Computed values

## rhombohedral Hg2WSe2 in R3m
HSEsol results
computed band gap: 0.38 eV

## monoclinic Na2WTcO6 in C2/m
HSE06 hybrid DFT results
computed band gap: 1.08 eV

## Zr2FeAl3 in Pmna
DFT (PBE) results
computed band gap: 0.00 eV

## orthorhombic Cs2PbSn in Cmm2
HSE06 hybrid DFT results
computed band gap: 0.74 eV

## orthorhombic Cs2OsO4F2 in Imm2
r²SCAN+rVV10 results
computed band gap: 2.46 eV

## cubic Rb3SbS4 in I-43m
HSE06 hybrid DFT results
computed band gap: 3.35 eV

## CsPd3Tl2Pb3 in P3m1
r2SCAN meta-GGA results
computed band gap: 0.00 eV

## hexagonal Cs2Pd3Se5 in P-6m2
HSEsol results
computed band gap: 1.31 eV

## trigonal ordered Ba0.75Ca0.25Se in P-3m1
HSE06 hybrid DFT results
computed band gap: 2.43 eV

## monoclinic Rb3YBr6 in P21/c
HSE06 hybrid DFT results
computed band gap: 5.80 eV

## monoclinic Co3O2(BO3) in P2/m
r²SCAN+U results
computed band gap: 1.59 eV

## Tl2PtBr4 in P4/mmm
HSE06 hybrid DFT results
computed band gap: 2.09 eV

## orthorhombic Rb2AgAs in Cmcm
evGW0 results
computed band gap: 2.29 eV

## CaFeO2 in P4/mmm
DFT (PBE) results
computed band gap: 0.00 eV

## monoclinic Nb(BO3)(TeO3) in P21
HSE06 hybrid DFT results
computed band gap: 4.61 eV

## tetragonal Rb2CdSiTe4 in I-42m
HSE06 hybrid DFT results
computed band gap: 1.87 eV